Simulation summary

fluor-topaz (Al$_{2}$SiO$_{4}$F$_{2}$) was studied in r2SCAN meta-GGA, where its F 2p orbital occupancy per atom equals 5.7 and its normalized first moment of the occupied F 2p projected density of states about the VBM equals -3.96 eV. Within r2SCAN meta-GGA, Ag$_{2}$Zr$_{3}$ (I4/mmm) (remark: metallic, and in good metals electrons carry most of the heat) is found to have a K/G of 2.39, a speed of sound (longitudinal) of 4.57 km s⁻¹, a sound velocity v$_{T}$ (shear mode) of 2.37 km s⁻¹, a v$_{m}$ of 2.65 km s⁻¹, a Debye characteristic temperature of 288 K and a theoretical minimum κ$_{L}$ of 0.69 W/mK. Co$_{6}$Mn$_{5}$Ge (Immm) was studied in r2SCAN meta-GGA, where its average Bader volume per Mn atom equals 10.4 Å³, its average Bader volume per Co atom equals 12.1 Å³ and its average Bader volume per Ge atom equals 13.2 Å³. InAuZr$_{4}$N$_{2}$ (P$\bar{6}$m2) was studied in r2SCAN meta-GGA, where its lightness (L*) equals 77, its a* equals 6, its b* coordinate in CIELAB colour space equals 2 and its C* (CIELAB color) equals 7. Fe$_{2}$Sr$_{2}$Ge$_{2}$N (C2/m) was studied in r2SCAN meta-GGA, where its V$_{zz}$(Ge) equals 10.0 ×10²¹ V/m², its (V$_{xx}$ − V$_{yy}$)/V$_{zz}$ at the Ge site equals 0.38, its magnitude of e²qQ/h at the Ge site equals 47.4 MHz, its frequency of the uppermost Ge NQR line equals 7.80 MHz, its V$_{zz}$(N) equals -1.75 ×10²¹ V/m² and its (V$_{xx}$ − V$_{yy}$)/V$_{zz}$ at the N site equals 0.26. Within r2SCAN+U, InFeSr$_{2}$O$_{5}$ (Cmc2$_{1}$) is found to have a Fe 3d orbital occupancy per atom of 5.7, a normalized first moment of the occupied Fe 3d projected density of states about the VBM of -4.91 eV, an In 5s orbital occupancy per atom of 0.6, a normalized first moment of the occupied In 5s projected density of states about the VBM of -4.47 eV, an In 5p orbital occupancy per atom of 0.7 and a normalized first moment of the occupied In 5p projected density of states about the VBM of -2.63 eV. La2CuZn3Ga4 (P-4m2) was studied in r2SCAN meta-GGA (remark: metallic, and in good metals electrons carry most of the heat), where its K/G equals 1.75, its speed of sound (longitudinal) equals 4.54 km s⁻¹, its sound velocity v$_{T}$ (shear mode) equals 2.58 km s⁻¹, its v$_{m}$ equals 2.87 km s⁻¹, its Debye characteristic temperature equals 319 K and its theoretical minimum κ$_{L}$ equals 0.75 W/mK. Within r2SCAN meta-GGA, Ag4Zn2F9 (C2/c) is found to have an Ag 4d orbital occupancy per atom of 9.8, an E$_{F}$-referenced center of mass of the occupied Ag 4d partial DOS of -1.52 eV, a Zn 3d orbital occupancy per atom of 10, an E$_{F}$-referenced center of mass of the occupied Zn 3d partial DOS of -4.32 eV, a F 2p orbital occupancy per atom of 5.7 and an E$_{F}$-referenced center of mass of the occupied F 2p partial DOS of -4.01 eV.